Am₂ClF₆ [C2/m, monoclinic] was studied in DFT-r2SCAN, where its site moments (Am) equals 5.06 μB and its site moments (Cl) equals -0.10 μB.
Within r2SCAN+U, CuMg₆CoO₈ [P4/mmm, tetragonal] is found to have a site moments (Cu) of 0.65 μB.
La₃VO₆ [Cmc2₁, orthorhombic] was studied in r2SCAN+U, where its site moments (V) equals 1.44 μB.
Within r2SCAN+rVV10, K₆ReP₄ [P6₃mc, hexagonal] is found to have a site moments (Re) of 0.26 μB.
ScVZn₄ [F-43m, cubic] was studied in DFT-r2SCAN, where its site moments (Sc) equals 0.17 μB and its site moments (V) equals 2.61 μB.
Ba₃TiAs₃ [Cmce, orthorhombic] was studied in r2SCAN+rVV10, where its site moments (Ti) equals 0.57 μB.
Within DFT-r2SCAN, CrMnIrAl [F-43m, cubic] is found to have a site moments (Cr) of -2.80 μB, a site moments (Mn) of 3.67 μB and a site moments (Ir) of 0.26 μB.
Cs2NpBr2Cl4 [I4/mmm] was studied in r2SCAN+rVV10, where its site moments (Np) equals 2.87 μB.
Zr₂MnRu₅B₂ [P4/mbm, tetragonal] was studied in DFT-r2SCAN, where its site moments (Mn) equals 3.29 μB.
Within DFT-r2SCAN, Ba₂YSnO₆ [Fm-3m, cubic] is found to have a site moments (O) of 0.17 μB.
Within r2SCAN+rVV10, RbFeCrTe₃ [P2₁/m, monoclinic] is found to have a site moments (Fe) of 3.26 μB and a site moments (Cr) of -3.12 μB.
Na₂BaGdF₈ [I-4m2, tetragonal] was studied in DFT-r2SCAN, where its site moments (Gd) equals 6.75 μB and its site moments (F) equals -0.11 μB.